Task: estimate the r2SCAN+U result for the random-alloy phase of Ti₀.₅V₃.₅O₇ (P1, No. 1).
Answer: E_mix -18.4 meV per atom, interaction parameter Ω -0.462 eV per shared site, net spin moment ms 0.50 Bohr magnetons per atom, density ρ 4.63 g/cc and unit-cell volume increase over the Vegard value -0.1 %

Task: estimate the r2SCAN+rVV10 result for monoclinic RaSb₂F₁₂ (C2, No. 5).
Answer: E_above_hull 0.0 meV per atom, cohesive energy 4.09 eV per atom, density ρ 4.90 g/cc and formation energy per atom including spin-orbit coupling -2.892 eV per atom

Q: What does r2SCAN give for the (102) face of tetragonal CaSiP₂ (P4₁2₁2, No. 92) (terminated by 2 Ca (out of Ca₃Si) over Si (out of Ca₃Si) and P)?
A: The WF is 4.08 eV.

Q: What does r2SCAN+rVV10 give for rhombohedral ThHTeI (R3m, No. 160)?
A: The mean atomic volume is 28.4 Å^3/atom.

Q: What does r2SCAN give for the (110) face of monoclinic Mg₃Ta₂O₈ (C2/c, No. 15) (terminated by 2 O over Mg)?
A: The ESS − EV (filled surface states) is 0.31 eV and the direction-averaged surface stress (tensile positive) is 1.0 N/m.

Q: What does r2SCAN with HSE06 band edges give for V_{Al} in tetragonal AgCd₂AlS₄ (I4̄2m, No. 121) (growth conditions giving the lowest defect formation energy) (remark: further charges may be stable)?
A: The formation energy ΔEf with the Fermi level at the center of the bandgap is 2.56 eV.

Q: What does r2SCAN give for the (010) face of monoclinic Zn₃TeS₂ (Cc, No. 9) (terminated by ZnTeS over Zn)?
A: The surface energy γ is 0.37 J/m2.

Q: What does r2SCAN+rVV10 with HSE06 band edges give for Fe on In's site in BaIn2Se4 (Fddd) (site 32h at 0.09 0.3 0.25, in the growth that favours it most) (remark: further charges may be stable)?
A: The formation energy ΔEf with the Fermi level at the center of the bandgap is 0.36 eV.

Task: estimate the r2SCAN result for monoclinic ZnMoO₄ (P2/c, No. 13).
Answer: E_f -1.98 eV per atom
Experiment gives ZnMoO4 (P-1) a formation enthalpy of -1139.7 kJ/mol.

Q: What does r2SCAN with HSE06 band edges give for Gd on Zr's site in HfZrO4 (P-1)?
A: The ZPL energy for electron capture by the 0 charge state is 4.61 eV, the reorganization energy for electron capture by the q = 0 defect is 1.05 eV, the avg. phonon energy (e⁻ capture at q = 0) is 49 meV, the lower-bound Huang-Rhys factor for capture of an electron by the defect with charge 0 is 21.4, the classical electron capture barrier ΔEb (initial charge 0) is 3.00 eV and the peak emission energy Eem for electron capture at charge 0 (if radiative) is 3.55 eV.

Q: What does r2SCAN give for the (0001) face of rhombohedral Ga₃AlO₆ (R3̄, No. 148) (terminated by Ga over 3 O and Al, from the bulk band edges)?
A: The E_vac − E_VBM is 6.90 eV.

Task: estimate the r2SCAN with HSE06 band edges result for V_{Ca} in monoclinic CaGa₂O₄ (P2₁/c, No. 14) (Wyckoff 4e, x = -0.0, y = 0.21, z = 0.13).
Answer: PL FWHM (300 K, electron capture, initial charge -1) 0.75 eV